DFT results

W2Ru5Ag in Amm2, no. 38 by SOGGA -> electronic density of states near the Fermi level (within about 0.2 eV) 0.808 states/eV per atom
Ir2PtCuAl2 in C2 by HSE03+SOC -> electronic density of states near the Fermi level (within about 0.2 eV) 0.421 states/eV per atom
LaNiGa3 in I4mm, no. 107 by DFT-r2SCAN -> electronic density of states near the Fermi level (within about 0.2 eV) 0.466 states/eV per atom
MoAsP in C2/m, no. 12 by DFT (LDA) -> electronic density of states near the Fermi level (within about 0.2 eV) 0.350 states/eV per atom
AgO in P42/mmc by MS-B86bl -> electronic density of states near the Fermi level (within about 0.2 eV) 0.417 states/eV per atom, Fermi velocity averaged over the Fermi surface 3.774 10⁵ m/s
In in I4/mmm, no. 139, +2% uniaxial strain along [001], other dimensions held by HISS -> electronic density of states near the Fermi level (within about 0.2 eV) 0.359 states/eV per atom, Fermi velocity averaged over the Fermi surface 18.18 10⁵ m/s
Ru3Ir in Pmm2, no. 25, on the lattice of Ru3Ni by BLYP -> electronic density of states near the Fermi level (within about 0.2 eV) 0.844 states/eV per atom, Fermi velocity averaged over the Fermi surface 5.681 10⁵ m/s
MgSnZn3O5 in Imm2, no. 44 by DFT-PBEsol -> electronic density of states near the Fermi level (within about 0.2 eV) 0.039 states/eV per atom
SrCdIn2Sn in I4mm, no. 107 by DFT (LDA) -> electronic density of states near the Fermi level (within about 0.2 eV) 0.289 states/eV per atom
β-Sn in I41/amd, no. 141, +2% biaxial strain in the (110) plane, other dimensions held by DFT-r2SCAN -> electronic density of states near the Fermi level (within about 0.2 eV) 0.467 states/eV per atom, Fermi velocity averaged over the Fermi surface 12.71 10⁵ m/s, free-carrier plasma energy averaged over all directions 8.743 eV, direction-averaged ρλ 9.017 10⁻¹⁶ Ω m², E(ε) − E(0) 8.343 meV atom⁻¹, mean in-plane stress (negative in compression) 2.331 GPa
YMg2Si2 in C2/m, no. 12 by DFT-r2SCAN -> electronic density of states near the Fermi level (within about 0.2 eV) 0.396 states/eV per atom, free-carrier plasma energy averaged over all directions 4.916 eV, direction-averaged ρλ 15.08 10⁻¹⁶ Ω m²
TaVGe in I4/mmm by DFT-PBEsol -> electronic density of states near the Fermi level (within about 0.2 eV) 0.578 states/eV per atom, G_H 74.24 GPa, VRH-averaged elastic modulus E 198.8 GPa, free-carrier plasma energy averaged over all directions 3.929 eV, in-plane Drude plasma frequency 3.885 eV, ħω_p,c 4.016 eV
ordered W1.5Mo1.5Pt in P-4m2, no. 115 by DFT (LDA) -> electronic density of states near the Fermi level (within about 0.2 eV) 0.781 states/eV per atom
RuRh2Zn in I-4m2, no. 119 by HISS -> electronic density of states near the Fermi level (within about 0.2 eV) 0.547 states/eV per atom, Fermi velocity averaged over the Fermi surface 5.133 10⁵ m/s
L12 CrPd3 in Pm-3m, +4.5% shear strain between [110] and [001] by mBEEF (remark: not the ground state) -> electronic density of states near the Fermi level (within about 0.2 eV) 1.193 states/eV per atom, Fermi velocity averaged over the Fermi surface 2.876 10⁵ m/s, spin polarization near the Fermi level 38.06 %, maximum site-projected spin moment 3.444 Bohr magnetons, E(ε) − E(0) 4.542 meV atom⁻¹, shear stress component 3.297 GPa
CsCl-type RhAl, +2% uniaxial strain along [110], other dimensions held by r²SCAN+D3(BJ) -> electronic density of states near the Fermi level (within about 0.2 eV) 0.274 states/eV per atom, Fermi velocity averaged over the Fermi surface 5.687 10⁵ m/s, E(ε) − E(0) 6.003 meV atom⁻¹, uniaxial stress (tension positive) 7.245 GPa
Ba2CuAu in R3m, on the lattice of Ba2CuZn by DFT-PBEsol -> electronic density of states near the Fermi level (within about 0.2 eV) 0.657 states/eV per atom, Fermi velocity averaged over the Fermi surface 3.571 10⁵ m/s, free-carrier plasma energy averaged over all directions 2.721 eV, in-plane Drude plasma frequency 2.828 eV, ħω_p,c 2.491 eV, direction-averaged ρλ 30.78 10⁻¹⁶ Ω m²
V3B4 in Immm, no. 71, on the lattice of Ti3B4 by DFT-HSE06 -> electronic density of states near the Fermi level (within about 0.2 eV) 0.365 states/eV per atom
Ti4PtZn in Cmmm, no. 65, on the lattice of Hf4PtZn by TM -> electronic density of states near the Fermi level (within about 0.2 eV) 0.957 states/eV per atom
InAlS2 in I212121 by DFT-HSE06 -> electronic density of states near the Fermi level (within about 0.2 eV) 0.050 states/eV per atom
Mg3RuGa3Ge2 in P-62m by r²SCAN+SOC -> electronic density of states near the Fermi level (within about 0.2 eV) 0.251 states/eV per atom
Sc2SbSe in P4/mmm, no. 123 by WC+SOC -> electronic density of states near the Fermi level (within about 0.2 eV) 0.485 states/eV per atom, Fermi velocity averaged over the Fermi surface 5.232 10⁵ m/s
Cu2In in Cmcm, at 8 GPa by DFT (LDA) -> electronic density of states near the Fermi level (within about 0.2 eV) 0.261 states/eV per atom
WTaNb2C2 in P3m1, no. 156 by WC -> electronic density of states near the Fermi level (within about 0.2 eV) 0.357 states/eV per atom